{"compound": "K2NiF4-type Ba2RuO4", "space_group": "I4/mmm", "system": "-2% uniaxial strain along [100]", "method": "DFT-PBE", "average volume per atom [A^3/atom]": 16}
{"compound": "MoFe2Al", "space_group": "I4/mmm", "method": "EAM (force field)", "remark": "doubtful", "average volume per atom [A^3/atom]": 14}
{"compound": "MgSiN2", "space_group": "P3m1", "method": "PET-MAD-S 1.6 (machine-learned potential)", "average volume per atom [A^3/atom]": 11}
{"compound": "monoclinic ordered Sn0.5Ge0.25Si0.25O2", "space_group": "Pm", "method": "rigid-ion Morse (force field)", "average volume per atom [A^3/atom]": 10}